When the Fe-Co-Ga compound FeCo4Ga5 (P4/mmm, tetragonal) is calculated with PBEsol+DMFT, the largest long-lived d-shell local moment in the paramagnetic state is 0.507 Bohr magnetons, the largest unscreened (instantaneous) d-shell local moment is 1.760 Bohr magnetons and the m*/m_band is 1.535. When Co3Zn2Ge2 (cobalt zinc germanide) (R-3m, rhombohedral) is calculated with PBEsol+DMFT, the largest long-lived d-shell local moment in the paramagnetic state is 0.223 Bohr magnetons, the largest unscreened (instantaneous) d-shell local moment is 1.381 Bohr magnetons and the m*/m_band is 1.373. When the Ru-Ir compound RuIr3 (I4/mmm, tetragonal) is calculated with PBEsol+DMFT, the largest long-lived d-shell local moment in the paramagnetic state is 0.104 Bohr magnetons and the largest unscreened (instantaneous) d-shell local moment is 1.563 Bohr magnetons. We ran PBEsol+DMFT on Ta substituting for V in VMo2S4 (P-1) (1 in 4) and found that its largest long-lived d-shell local moment in the paramagnetic state is 2.265 Bohr magnetons and its largest unscreened (instantaneous) d-shell local moment is 2.655 Bohr magnetons. When the (100) surface of SrMnSi (P4/nmm) (5.9 Å film) is calculated with PBEsol+DMFT, the largest long-lived d-shell local moment in the paramagnetic state is 2.416 Bohr magnetons and the largest unscreened (instantaneous) d-shell local moment is 2.861 Bohr magnetons. When Be on a lattice site (Be_Fe) in hcp Fe (site fraction 1/36) is calculated with PBEsol+DMFT, the largest long-lived d-shell local moment in the paramagnetic state is 1.733 Bohr magnetons and the largest unscreened (instantaneous) d-shell local moment is 2.388 Bohr magnetons. We ran PBEsol+DMFT on the Ti-W-Cr-Co compound TiWCrCo5 (Amm2, orthorhombic) and found that its largest long-lived d-shell local moment in the paramagnetic state is 1.268 Bohr magnetons, its largest unscreened (instantaneous) d-shell local moment is 2.296 Bohr magnetons and its m*/m_band is 1.900. When Ti4TaV3C4 (titanium tantalum vanadium carbide) (R3m, rhombohedral) is calculated with PBEsol+DMFT, the largest long-lived d-shell local moment in the paramagnetic state is 0.206 Bohr magnetons and the largest unscreened (instantaneous) d-shell local moment is 1.805 Bohr magnetons. We ran PBEsol+DMFT on MnCo2Ge (manganese cobalt germanide) (Fm-3m, cubic) and found that its largest long-lived d-shell local moment in the paramagnetic state is 3.404 Bohr magnetons and its largest unscreened (instantaneous) d-shell local moment is 3.582 Bohr magnetons. When neutral interstitial Hf (Hf_i) in Hf6PdAs2 (hafnium palladium arsenide) (P31m, trigonal) (simulation box of 27 atoms) is calculated with PBEsol+DMFT, the largest long-lived d-shell local moment in the paramagnetic state is 0.030 Bohr magnetons and the largest unscreened (instantaneous) d-shell local moment is 0.899 Bohr magnetons. When a neutral Al vacancy (site 2 of 2) in Ba2RuAlO6 (R-3m) (40-atom cell) is calculated with PBEsol+DMFT (remark: not the ground state), the largest long-lived d-shell local moment in the paramagnetic state is 2.253 Bohr magnetons and the largest unscreened (instantaneous) d-shell local moment is 2.599 Bohr magnetons. We ran PBEsol+DMFT on Mg replacing Mn (Mg_Mn) in Ti-Mn-Fe compound Ti3MnFe2 (P4/mmm, tetragonal) (site fraction 1/4) and found that its largest long-lived d-shell local moment in the paramagnetic state is 1.617 Bohr magnetons and its largest unscreened (instantaneous) d-shell local moment is 2.518 Bohr magnetons.